Formula, Space group, Case, Functional, Remark, Average DOS within approximately ±0.2 eV of the Fermi level [states/eV per atom]
tetragonal Pb₄C₃Ge, "P4̄m2, no. 115", -, revPBE+D3(BJ), doubtful, 0.191
trigonal AuNiPdSn, "P3m1, no. 156", -3% (112̄0) biaxial strain, revPBE, "doubtful: the k-mesh, or the interpolation on it, may be too coarse", 0.493